Computed values

| compound | symmetry | method | mass per unit volume [g/cm^3] | energy relative to competing phases [meV atom⁻¹] | cohesion energy [eV/atom] |
|---|---|---|---|---|---|
| BeWN2 | R3m, rhombohedral | DFT-r2SCAN | 10.34 | -89 | 6.25 |